GGA-PBEsol gives the band of the Ge-N stretch of NH2 bonded to Ge (mixed with the wag of NH2 bonded to Ge; one mode per cell) at the reacting site after the step NH3(g) → NH2* + H* (at neighbouring atoms of two dimers in one row (bare Ge and bare Ge)) on clean Si(001)-2×1 (2.4 nm² cell) (remark: not checked against measurements; the product may have lower forms) a per-cell infrared absorption intensity for light polarized normal to the surface of 48 km/mol. GGA-PBEsol gives the band of the rock of NH2 bonded to Si (one mode per cell) at the reacting site after the step N-H* + HfCl4 → N-HfCl3* + HCl on NH₂/NH-terminated β-Si₃N₄(0001) (6.0 NH₂ nm⁻², 6.0 NH nm⁻²) (in-plane cell area of 1.5 nm²) (remark: not checked against measurements; the product may have lower forms; less sure, as it couples to atoms that were held) a per-cell infrared absorption intensity for light polarized normal to the surface of 4.3 km/mol. r2SCAN+rVV10 predicts that the band of the antisymmetric W-F stretch of F bonded to W (one mode per cell) at the reacting site before the step O-H* + O-WF5* → (O)2WF4* + HF (earlier: WF6 binds at O-H and loses F as HF) on amorphous InGaZnO4 with 6.9 OH per nm² (1.2 nm² cell) (remark: not checked against measurements; one small patch, and a learned potential made the glass) has a per-cell infrared absorption intensity for light polarized normal to the surface of 6.6 km/mol. GGA-PBEsol predicts that the band of the bend of OH bonded to two Zr (the 2nd highest in wavenumber of 4 such; 3 modes per cell) at the reacting site after the step O-H* + HfCl4 → O-HfCl3* + HCl on hydroxyl-covered monoclinic ZrO₂(001) with 7.5 bridged OH groups per nm² (in-plane cell area of 1.1 nm²) (remark: not checked against measurements; the product may have lower forms) has a per-cell infrared absorption intensity for light polarized normal to the surface of 4.8 km/mol. rev-vdW-DF2 gives the band of the antisymmetric Mo-F stretch of F bonded to Mo and Rh (the higher in wavenumber of 2 such; one mode per cell) at the reacting site after the step MoF6 → MoF5* + F* on uncovered (111) face of rhodium (in-plane cell area of 1.0 nm²) (remark: not checked against measurements; the product may have lower forms) a per-cell infrared absorption intensity for light polarized normal to the surface of 0.0 km/mol. r2SCAN+rVV10 predicts that the band of the bend of OH bonded to two Hf (the 2nd highest in wavenumber of 3 such; one mode per cell) at the reacting site after the step N-H* + MoO2Cl2 → N-MoO2Cl* + HCl on aminated monoclinic HfO2(001), with 3.8 bridging NH2 and 3.8 bridging OH per nm² (1.1 nm² cell) (remark: not checked against measurements; the product may have lower forms) has a per-cell infrared absorption intensity for light polarized normal to the surface of 0.1 km/mol. GGA-PBEsol predicts that the band of the Si-O stretch of OH bonded to Si (mixed with the motion of the slab's own bonds; bend of OH bonded to Si; 7 modes per cell) at the reacting site before the step Hf-O-H* + HfCl4 → Hf-O-HfCl3* + HCl (earlier: HfCl4 binds at O-H and loses Cl as HCl, then H2O replaces the grafted group's Cl with OH, releasing HCl (three times)) on Q³ α-cristobalite SiO₂(101) surface (4.9 SiOH nm⁻²) (in-plane cell area of 1.6 nm²) (remark: not checked against measurements) has a per-cell infrared absorption intensity for light polarized normal to the surface of 360 km/mol. GGA-PBEsol predicts that the band of the antisymmetric deformation of CH3 bonded to C (the higher in wavenumber of 2 such; 3 modes per cell) at the reacting site after the step ZnEt2 → ZnEt* + Et* on Ru(0001) surface with a (2×2) overlayer of O in hcp hollows at 0.25 ML coverage (in-plane cell area of 1.0 nm²) (remark: not checked against measurements; the product may have lower forms) has a per-cell infrared absorption intensity for light polarized normal to the surface of 0.7 km/mol. r2SCAN+rVV10 predicts that the band of the wag of AsH2 bonded to Si (one mode per cell) at the reacting site after the step AsH3(g) → AsH2* + H* (at the two atoms of one dimer (bare Si and bare Si)) on Si₀.₇₅Ge₀.₂₅(001)-2×1 (clean) (in-plane cell area of 2.4 nm²) (remark: not checked against measurements; the product may have lower forms) has a per-cell infrared absorption intensity for light polarized normal to the surface of 4.1 km/mol. rev-vdW-DF2 predicts that the band of the symmetric Hf-N stretch of N bonded to two C and Hf (mixed with the rock of CH3 bonded to N; symmetric N-C stretch of CH3 bonded to N; one mode per cell) at the reacting site after the step Si-H* + Hf(NMe2)4 → Si-Hf(NMe2)3* + HNMe2 on 4H-SiC(0001) with each surface Si atom singly terminated by hydrogen (in-plane cell area of 1.0 nm²) (remark: not checked against measurements; the product may have lower forms) has a per-cell infrared absorption intensity for light polarized normal to the surface of 1.0 km/mol. GGA-PBEsol gives the band of the umbrella of CH3 bonded to Si (2 modes per cell) at the reacting site after the step SiMe3* → SiMe2* + Me* (earlier: SiMe3(NMe2) dissociates at its bond to NMe2) on uncovered (111) face of iridium (in-plane cell area of 1.0 nm²) (remark: not checked against measurements; the product may have lower forms) a per-cell infrared absorption intensity for light polarized normal to the surface of 8.3 km/mol. r2SCAN+rVV10 gives the band of the rock of CH3 bonded to N (the highest in wavenumber of 3 such; 3 modes per cell) at the reacting site after the step O-H* + Hf(NMe2)4 → O-Hf(NMe2)3* + HNMe2 on OH/H-terminated AlN(101̄0) (one OH on each surface Al, one H on each surface N) (in-plane cell area of 0.9 nm²) (remark: not checked against measurements; noisy force constants; the product may have lower forms) a per-cell infrared absorption intensity for light polarized normal to the surface of 14 km/mol.